Crystal & Space group & Case & Method & Remark & Result \\
\hline
RuO2 & Pa-3 & - & DFT (r2SCAN) & - & near-Fermi-level density of states (DOS, window half-width ≈ 0.4 eV) 0.511 states/eV per atom \\
ZnCa2SrN & #123 & neutral Zn-site vacancy, 30-atom simulation cell & DFT (r2SCAN) & - & near-Fermi-level density of states (DOS, window half-width ≈ 0.4 eV) 0.653 states/eV per atom \\
ordered Mg0.125Zn0.875O & #160 & Zn-site Ga (site 1 of 7), site fraction 1/21 & hybrid DFT (HSE06) & doubtful & calculated max. energy gap near E_F 1.195 eV \\
MnFe2Ni3 & Amm2 & (010) surface, 3.4 Å film & hybrid DFT (HSE06) & - & magnetic moment 2.28 Bohr magnetons per atom \\
Pt2HfS2Se4 & #12 & - & HSE06+D3 & - & calculated direct gap E_g,dir 1.870 eV \\
Ni6Pt & #148 & - & EAM (force field) & - & bulk elastic modulus 198 GPa \\
Ga3P2As & #186 & neutral P-site vacancy (site 1 of 2), 36-atom cell, μ_i = μ_i(pure element) & DFT (PBEsol) & - & defect formation energy 3.27 eV \\
AlNiPdHf & #186 & - & DFT (PBEsol) & - & calculated E_g 0.00 eV \\
SnMn2CaO6 & #146 & Mn-site Co (site 2 of 2), site fraction 1/8 & hybrid DFT (HSE06) & - & calculated max. energy gap near E_F 2.067 eV; calculated energy gap between occupied and unoccupied states 2.067 eV; net μ_spin per cell 30 Bohr magnetons; maximum local spin moment 4.317 Bohr magnetons \\
W2Co3CuNi2 & C2 & - & SevenNet-0 (machine-learned potential) & doubtful: it relaxed to a cell whose proportions differ from the given one's by over 8% & bulk elastic modulus 260 GPa \\
(11-20) Ga2Cu2ScMg surface & #164 & 4.2 Å slab & vdW-DF3-opt1 & - & near-Fermi-level density of states (DOS, window half-width ≈ 0.2 eV) 0.670 states/eV per atom \\
(11-20) CuAuY2Si2 surface & #187 & 4.2 Å slab & HSE12 & - & calculated E_g 0.86 eV \\